Computed values

Formula; Space group; Functional; Reflection dip wavelength λ_dip [nm]; R at the reflectance dip [%]
Zn₅La₄Ca; P4/mmm; r²SCAN; 630; 60
Sn₄Au₂Pt; C2/m; r²SCAN; 580; 64
Hf4Mn; I4/m; r²SCAN; 580; 50
Ga₂Ir₃Ti; P4/mmm; r²SCAN; 470; 46
Nb3SnB2; P63/mmc; r²SCAN; 450; 46
Ga₃Mg₂; P4/mbm; r²SCAN; 700; 53
IrRh₅; Amm2; r²SCAN; 460; 72
NiZrAs; P6₃/mmc; r²SCAN; 500; 42
Sn₃Rh₂Y₃; Cmcm; r²SCAN; 630; 42
ZnAgLaSr; F4̄3m; r²SCAN; 430; 33
LiY2Ir; Fm-3m; r²SCAN; 470; 31
L12 NbZn3; Pm-3m; r²SCAN; 600; 36